DFT results

rev-vdW-DF2 run on adsorbed PF on Co/Si-terminated CoSi(100) finished: shortest interfacial P–Co bond, adsorbate P to surface Co = 2.15 angstrom, shortest interfacial P–Si bond, adsorbate P to surface Si = 2.29 angstrom, F–P bond distance in the adsorbate = 1.65 angstrom